Simulation summary

Within G0W0@r²SCAN, ZnGa2SiP4 (I-42m) is found to have a calculated difference between the direct and fundamental G0W0 band gaps without excitonic effects of 0.00 eV.
breyite (calcium metasilicate) was studied in G0W0@r²SCAN, where its calculated difference between the direct and fundamental G0W0 band gaps without excitonic effects equals 0.00 eV.
AlN (Pm-3n) was studied in G0W0@r²SCAN, where its calculated difference between the direct and fundamental G0W0 band gaps without excitonic effects equals 0.00 eV.
W2TeI2 (Cmcm) was studied in G0W0@r²SCAN, where its calculated difference between the direct and fundamental G0W0 band gaps without excitonic effects equals 0.00 eV.